- In2HfSiO7 (Cm): rSCAN (remark: doubtful: it includes the strain energy of another functional's geometry) enthalpy of mixing ΔH_mix from the C2/m end members In₂Hf₂O₇ and In₂Si₂O₇ 4.687 meV per atom